RbAgHfF6 [Cmcm, #63] by r2SCAN meta-GGA -> net spin moment 0.00 μ_B/atom
CsRbCa2H6 [Fm-3m] by DFT (PBE) -> net spin moment 0.00 μ_B/atom